Computed values

When Al3BN4 in Cm is calculated with HSE06, the theoretical band gap Eg is 5.31 eV.
When Ba3CaLaFe5O13 in P4/mmm is calculated with r2SCAN+U, the theoretical band gap Eg is 0.46 eV.
We ran HSE06 on Cu6Hg3As4S12 in R3 and found that its theoretical band gap Eg is 1.30 eV.
When Ca3Ga2Te2O12 in P1 is calculated with HSE06, the theoretical band gap Eg is 3.38 eV.
We ran r2SCAN+rVV10 on the tantalum nickel sulfide Ta2NiS6 in Cmc21 and found that its theoretical band gap Eg is 0.00 eV.
When the cerium thorium oxide CeTh3O8 in Pm-3m is calculated with HSE06, the theoretical band gap Eg is 3.46 eV.
We ran r2SCAN+rVV10 on B2As3S2 in P3 and found that its theoretical band gap Eg is 0.81 eV.
We ran r2SCAN on the strontium scandium oxide SrSc4O6 in Cmcm and found that its theoretical band gap Eg is 0.00 eV.